Computed values

Crystal	System	Method	Remark	Result
aqueous conversion of [Ce(OH)3(H2O)4]⁺ (pentagonal bipyramidal, singlet) to [CeO(OH)(H2O)4]⁺ (octahedral, singlet)	H₂O(l) used to balance the equation	ωB97M-V/SMD//B3LYP-D4 with no outer waters	not checked against measurements	ΔG⦵ at 25 °C -0.7 kJ mol⁻¹
Zn/Ti co-substituted wurtzite AlN with cation-site fractions of 16.7% Zn and 16.7% Ti	(0001) film, biaxial strain ε = -3%, one quasi-random cation arrangement in an Al32Zn8Ti8N48 cell	r2SCAN+rVV10	this method missed its lab check	thickness-extensional coupling factor squared, k_t² 2.0 %
the gas-phase ion-pair formation e⁻ + [LiI]2 → LiI⁺ + LiI⁻ + e⁻	-	B2GP-PLYP-D3(BJ)//ωB97X-D3(BJ)	not checked against measurements	E_th (thermochemical, 0 K) 9.45 eV
GaAs (F-43m) with S on 6.25% of the As sites (1.4×10²¹ cm⁻³)	periodic array of neutral dopants, at the undoped r2SCAN lattice, no spin-orbit coupling	HSE06 on r2SCAN geometries	not checked against measurements	Fermi level relative to the conduction band minimum in the rigid-band model of the undoped host with the same number of electrons 0.851 eV; g(E_F) of the undoped host in the rigid-band model at equal electron concentration 7.5e+21 per eV per cm³